DFT results

1. Hf6Fe5Ni (C2/m, monoclinic), osmium dopant on an iron site (Os_{Fe}) (site 2 of 3), 1 in 10: HSE06 density of states within about 0.4 eV of the Fermi level 0.357 states/eV per atom